Calculated properties

Compound & Space group & System & Functional & Ionization potential (IP) [eV] \\
\hline
C$_8$H$_{11}$NO$_7$ (10$\bar{1}$) surface & P$\bar{1}$ & H$_2$O termination above H$_2$C$_2$O, from the bulk band edges & r²SCAN+rVV10 & 5.45 \\
SeO$_2$ (201) surface & P4$_2$/mbc & O termination above Se, from the bulk band edges & r²SCAN+rVV10 & 7.69 \\